Calculated properties

DFT-PBEsol gives Zr3CN2 [Cm] (on the lattice of Nb3CN2) a phonon-limited resistivity at 300 K of 40.0 μΩ cm.
DFT-r2SCAN gives Zr6PdSi2 [P-62m] a phonon-limited resistivity at 300 K of 79.4 μΩ cm.